crystal	symmetry	case	theory	remark	result
CaNi4Sn2	I4/mcm	(101) surface, 13.6 Å film	r²SCAN	-	mean nearest-neighbour distance 2.531 angstrom; film thickness (nucleus to nucleus) 12.76 angstrom; shortest interatomic distance d_min 2.303 angstrom
Li3BrI2	Imm2	(100) surface, 10.9 Å film	r²SCAN	-	surface energy 0.17 J m-2
Ag3Pt	R-3m, #166	-	EAM (force field)	-	Hill-averaged shear modulus GH 40.90 GPa; modulus of elasticity (Hill average) 110.9 GPa; stiffness matrix element C11 226.3 GPa; stiffness matrix element C12 118.4 GPa; stiffness matrix element C13 83.60 GPa; stiffness matrix element C33 161.4 GPa
IrNiSi (110)	F-43m, #216	t_film = 7.7 Å	PET-OMat-S (machine-learned potential)	-	surface energy 2.01 J m-2
NiO6V2 (001)	C2/c, #15	t_film = 10.6 Å	GGA-PBEsol	-	surface energy 0.78 J m-2
Co4Ni3Pt	R3m, #160	-	EAM (force field)	-	Hill-averaged shear modulus GH 62.75 GPa; modulus of elasticity (Hill average) 168.6 GPa; stiffness matrix element C11 285.0 GPa; stiffness matrix element C12 138.8 GPa; stiffness matrix element C13 117.0 GPa; stiffness matrix element C33 301.6 GPa
AlB2-type B2V	-	neutral N interstitial (N_i), 24 atoms per supercell	r²SCAN	-	average DOS within approximately ±0.4 eV of the Fermi level 0.377 states/eV per atom
Ag2BaGe2 (100)	I4/mmm, #139	t_film = 6.8 Å	optPBE-vdW	-	average DOS within approximately ±0.2 eV of the Fermi level 0.455 states/eV per atom
BaF8Sr2Zn	P2/m, #10	neutral missing F atom (v_F) (4-fold site), 36 atoms per supercell	r²SCAN	-	mean outward relaxation of the nearest neighbours around the defect 0.068 angstrom; maximum displacement of a host atom from its unrelaxed position 1.679 angstrom
InNp2Pd2	P4/mbm, #127	In-site Ga (Ga_In), site fraction 1/6	rVV10	not the ground state; doubtful: it includes the strain energy of another functional's geometry	ΔE_sub -0.32 eV
Pt2Te	P63/mmc, #194	-	rVV10	-	average volume per atom 20.7 Å3/atom
Pb2BaBN3	P4/mmm	-	WC	-	average volume per atom 18.6 Å3/atom
RbSSe2Sn	P-1, #2	Se-site P (P_Se) (5-fold site), site fraction 1/12	MS1	-	net magnetic moment of the simulation cell (spin only) 1.002 Bohr magnetons; maximum local spin moment 0.296 Bohr magnetons
Mo4Nb2W3	P-3m1, #164	-	mBEEF	doubtful: it includes the strain energy of another functional's geometry	ΔEf -0.09 eV atom⁻¹
Al2NP	P1	-	GGA-PBEsol	doubtful: it relaxed to a cell whose proportions differ from the given one's by over 8%	average volume per atom 14.7 Å3/atom
TaWReS6	-	sheet	HSE06	-	electron affinity 4.23 eV